When H<sub>4</sub>Hg<sub>2</sub>N<sub>2</sub>BrCl (No. 25) is calculated with GGA-PBEsol (remark: doubtful), the hole effective mass m<sub>h</sub>* harmonically averaged over directions is 0.784 mₑ.
When Cs<sub>2</sub>Cu<sub>2</sub>ZrTe<sub>4</sub> (No. 21) (biaxial ε<sub>∥</sub> = -2.25%, (001) plane) is calculated with revM11, the calculated electronic band gap is 6.17 eV.
When ordered GeS<sub>0.25</sub>Se<sub>0.25</sub>Te<sub>0.5</sub> (No. 42) is calculated with LDA (remark: doubtful: it includes the strain energy of another functional's geometry), the ΔH<sub>f</sub> is -0.13 eV per atom.
We ran MS0 on Zr<sub>5</sub>Ru<sub>4</sub>Co (No. 123) (under an applied pressure of 6 GPa) (remark: doubtful) and found that its DOS near E<sub>F</sub> (about ±0.2 eV) is 0.381 states/eV per atom.
We ran r²SCAN on SmNaO2 (R-3m) (on the lattice of SmCuO2) and found that its net magnetic moment μ is 1.25 μ_B/atom.
When Ti<sub>2</sub>GaC MAX phase (biaxial ε<sub>∥</sub> = -1.5%, (11-20) plane) is calculated with r²SCAN, the DOS near E<sub>F</sub> (about ±0.2 eV) is 0.326 states/eV per atom, the energy relative to the unstrained structure is 6.954 meV/atom and the average in-plane normal stress (+ tensile, − compressive) is -5.449 GPa.
We ran HSE06 on Pd<sub>8</sub>Pb<sub>2</sub>Bi (No. 12) and found that its calculated electronic band gap is 0.00 eV.
We ran r²SCAN+SOC on Hf<sub>4</sub>ZrN<sub>4</sub> (No. 87) (biaxial ε<sub>∥</sub> = -1.5%, (001) plane) (remark: doubtful: the average over energy may be far from the value at the Fermi level itself, and can even change the other way) and found that its DOS near E<sub>F</sub> (about ±0.2 eV) is 0.421 states/eV per atom.